Computed values

Q: What does a mean-field microkinetic model on r2SCAN+rVV10//rev-vdW-DF2 (worse than guessing on published processes) give for rhodium deposition on Rh(100) via successive Rh(EtCp)(chd) and O$_2$ thermal ALD half-cycles (doses: 10 Pa for 2 s then 100 Pa for 10 s, with 5 s purges, chd: 1,3-cyclohexadiene) (remark: this model missed its lab check; the model has no sink for the precursor's carbon, so any that stays limits growth; saturation is unsure, as dense layers rebuild the surface; no growth of Rh, with solid Rh2O3 favoured; that may be false, as this functional puts deposition too far uphill)?
A: The net Rh growth per cycle (200 °C) is 0.00 atoms/nm².